r2SCAN+D4, for its lowest face run on Ge3Te4 (space group R-3m, rhombohedral) finished: surface formation energy per unit area = 0.15 J m-2, Φ = 4.89 eV